Q: What does HSE06@PBE give for a 2D slab of SnZr2S6?
A: The calculated band-gap energy is 1.63 eV.